DFT results

(1 0 2) tetragonal GaTh2N2 surface (P4/nmm); LDA; workfunction 3.40 eV
orthorhombic Hf16Ti6IrAsO48 (Cmmm); r2SCAN; V/N 11.8 A^3/atom